Calculated properties

PtNiTe4 [P2/m] was studied in r2SCAN+D3(BJ), where its cell volume per atom equals 23.7 A^3/atom.

MgPd5 [Cmmm] (under 1.5 GPa pressure) was studied in DFT-r2SCAN, where its cell volume per atom equals 14.9 A^3/atom.

Within DFT-r2SCAN, In5PSb4 [R3m] is found to have a cell volume per atom of 33.3 A^3/atom.

Within PET-MAD-S 1.6 (machine-learned potential), SrCaPt2Mg [Imm2] is found to have a cell volume per atom of 23.4 A^3/atom.

Within HSE06+D3, CH3Cl [Cmc21] (at 1.5 GPa) is found to have a cell volume per atom of 10.7 A^3/atom.

Within DFT-PBEsol, Cd5ZnSSe5 [R3] is found to have a cell volume per atom of 26.5 A^3/atom.

Within DFT-r2SCAN, Ga2S2Te [I41md] ((110) plane strained biaxially by +1.5%) is found to have a cell volume per atom of 26.6 A^3/atom.

MoRu2Ni [P-6m2] (under 1.5 GPa pressure) was studied in DFT-PBEsol, where its cell volume per atom equals 13.2 A^3/atom.